compound  symmetry  theory  remark  result
CoCuGe  P4/nmm, no. 129  r2SCAN  -  modulus of the copper nuclear quadrupole coupling e²Qq/h 16.3 MHz; max. NQR freq. (Cu) 8.15 MHz; V<sub>zz</sub>(Ge) -4.70 ×10²¹ V/m²; EFG asymmetry parameter η at the Ge site 0.00; modulus of the germanium nuclear quadrupole coupling e²Qq/h 22.3 MHz; max. NQR freq. (Ge) 3.71 MHz
La<sub>2</sub>LuSbO<sub>7</sub>  Imma, no. 74  r2SCAN  -  2p-projected electron count per O site in the occupied bands 4.9; occupied O 2p band centre relative to the VBM -2.34 eV
MgTh8S17  C2/m  r2SCAN  -  ΔE<sub>f</sub> -2.27 eV/atom
RuTeSe  Fdd2, no. 43  HSE06  -  calculated E<sub>gap</sub> 1.01 eV
CMnO3  Pnma  r²SCAN+U  -  calculated E<sub>gap</sub> 4.28 eV
Rb2PbCeO4  No. 10  r2SCAN  -  electron density-of-states effective mass 9.9 m_e; 300 K effective density of conduction-band states N<sub>C</sub> 7.8e+20 cm^-3; energy offset of the second conduction band from the first 0.14 eV; effective mass of holes 1.2 m_e; DOS effective mass m*<sub>DOS</sub> (holes) 1.5 m_e; effective density of states for holes at room temperature 4.5e+19 cm^-3
In2ZrBr2Cl4  C2/m  r²SCAN+rVV10  -  3p-projected electron count per Cl site in the occupied bands 5.4; occupied Cl 3p band centre relative to the VBM -2.72 eV
Rb<sub>6</sub>CaCl<sub>8</sub>  R-3, no. 148  r²SCAN+rVV10 shifted to the HSE06 gap  -  direct optical absorption onset E<sub>onset</sub> at 1 μm⁻¹ 6.26 eV; calculated E<sub>onset</sub> − E<sub>g</sub> 0.04 eV; direct optical absorption onset E<sub>onset</sub> at 10 μm⁻¹ 6.98 eV; absorption coefficient at 589 nm from direct transitions 0.00 per μm; limiting efficiency of a 0.5-micrometre-thick solar cell based on the direct absorption spectrum 0.0 %
Na<sub>2</sub>PmBiS<sub>4</sub>  P2/m, no. 10  HSE06  4f levels left out  calculated smallest direct band-gap energy E<sub>g</sub>,dir 2.86 eV
Pt<sub>4</sub>Cu<sub>3</sub>Al<sub>2</sub>  P-3m1, no. 164  r2SCAN  -  ħω_p 5.73 eV; square root of the mean-square Fermi velocity 9.17 ×10⁵ m/s; ρλ 14.1 ×10⁻¹⁶ Ω m²; smallest principal plasma frequency 3.98 eV; largest principal plasma frequency 6.43 eV; best-axis ρλ 11.4 ×10⁻¹⁶ Ω m²
Sc<sub>3</sub>Ta<sub>2</sub>C<sub>4</sub>  C2/m, no. 12  r2SCAN  -  elastic stiffness constant C<sub>44</sub> 137 GPa; elastic stiffness constant C<sub>55</sub> 119 GPa; elastic stiffness constant C<sub>66</sub> 114 GPa; elastic stiffness constant C<sub>15</sub> 33.2 GPa; elastic stiffness constant C<sub>25</sub> 9.0 GPa; elastic stiffness constant C<sub>35</sub> 41.6 GPa
Mg<sub>4</sub>ZnIn<sub>4</sub>  I4/mmm, no. 139  r2SCAN  -  V<sub>zz</sub>(Mg) -0.08 ×10²¹ V/m²; EFG asymmetry parameter η at the Mg site 0.59; modulus of the magnesium nuclear quadrupole coupling e²Qq/h 0.387 MHz; max. NQR freq. (Mg) 0.110 MHz; V<sub>zz</sub>(Zn) -1.63 ×10²¹ V/m²; EFG asymmetry parameter η at the Zn site 0.00